Computed values

formula & space group & theory & average volume per atom [Å³ per atom] \\
\hline
hexagonal B6 U1 Zr2 & P6/mmm & DFT (PBE) & 10.6 \\
orthorhombic Be1 F4 Mn1 & Cmcm & r²SCAN+U & 10.7 \\